When polar orthorhombic Pca2₁ HfO2 with La on an Hf site paired with a vacant O site at the 180° domain wall on (100) (no sign change of the tetragonal order parameter at the wall, polar sheets in register, charge +1 defect at (x, y, z) = (0.5, 0, 0.5) and (0.25, -0.25, 0.25) of the nonpolar parent cell, 3-fold O site, one such defect every 51 Å² of wall) is calculated with r²SCAN+rVV10 (remark: not checked against measurements; the defect changes its form as the wall passes; uncorrected for its images' field, which can attract the wall), the magnitude of the energy change of the defect from one domain to the other is 0.960 eV.
We ran LDA on r²SCAN+rVV10 geometries on polar orthorhombic Pca2₁ Hf0.5Zr0.5O2 with Al on an Hf site paired with a vacant O site at the 180° domain wall on (110) (cation-ordered with planes alternating along c, tetragonal motif reversed, polar layers in registry, wall area per complex 74 Å², charge state +1, constituents at (0, 0, 0) and (0.25, -0.25, -0.25) in the nonpolar reference structure, 3-fold site on the O sublattice) (remark: not checked against measurements; uncorrected for its images' field, which can attract the wall; the defect changes its form as the wall passes) and found that its magnitude of the energy change of the defect from one domain to the other is 0.634 eV.
When Al replacing a host Hf atom at the head-to-tail 90° domain wall lying in the (011) plane of orthorhombic HfO2 (Pca2_1, No. 29) (twin operation: (a,c,b) (b↔c), charge: -1, defect coordinates (nonpolar parent cell): (0, 0, 0), wall area/defect: 74 Å²) is calculated with LDA on r²SCAN+rVV10 geometries (remark: not checked against measurements; the periodic cell distorts the wall's potential step; uncorrected for its images' field, which can attract the wall), the magnitude of the energy change of the defect from one domain to the other is 0.000 eV.
When Ba substituting for Al at the 180° domain wall on (10-10) in wurtzite AlN (zigzag inversion domain wall IDB*, defect charge -1, one defect in every 93 Å² of wall plane) is calculated with LDA on r²SCAN+rVV10 geometries (remark: not checked against measurements; uncorrected for its images' field, which can attract the wall), the magnitude of the energy change of the defect from one domain to the other is 0.000 eV.
When an O-site vacancy at the (010)-plane 180° domain wall in Pca2₁ orthorhombic HfO2 (with the tetragonal pattern kept and the polar layers in register, at -1% biaxial strain across the polar axis, charge +2, defect at (0.25, 0.75, 0.25) of the non-polar parent's cell, 3-fold O site, one defect per 53 Å² of wall) is calculated with r²SCAN+rVV10 (remark: not checked against measurements; uncorrected for its images' field, which can attract the wall), the magnitude of the energy change of the defect from one domain to the other is 0.021 eV.
We ran LDA on r²SCAN+rVV10 geometries on Y substituting for Al at the 180° domain wall on (21-30) in wurtzite AlN (wall: IDB*, kink spacing: 2½ cells, step: motion of these kinks, biaxial strain normal to polar axis: -2%, defect charge: 0, wall area per defect: 81 Å²) (remark: not checked against measurements) and found that its magnitude of the energy change of the defect from one domain to the other is 0.000 eV.
We ran HSE06 on r²SCAN+rVV10 geometries on polar orthorhombic Pca2₁ Hf0.5Zr0.5O2 with Si on an Hf site paired with a vacant O site at the 180° domain wall on (010) (tetragonal displacement pattern kept, polar layers unshifted, cations ordered on alternate (001) planes, 0 charge state, defect at (x, y, z) = (0, 0, 0) and (0.25, -0.25, 0.25) of the nonpolar parent cell, 3-fold O site, areal defect density 1/(53 Å²) on the wall) (remark: not checked against measurements; the defect partly reverses its neighbours) and found that its magnitude of the energy change of the defect from one domain to the other is 0.327 eV.
We ran PBEsol on r²SCAN+rVV10 geometries on polar orthorhombic Pca2₁ Hf0.5Zr0.5O2 with Y on an Hf site paired with a vacant O site at the 180° domain wall on (100) (cation-ordered with planes alternating along c, tetragonal motif reversed, polar layers in registry, wall area per complex 51 Å², charge state +1, constituents at (0, 0, 0) and (-0.25, -0.25, -0.25) in the nonpolar reference structure, 3-fold site on the O sublattice) (remark: not checked against measurements; uncorrected for its images' field, which can attract the wall; the defect changes its form as the wall passes) and found that its magnitude of the energy change of the defect from one domain to the other is 0.698 eV.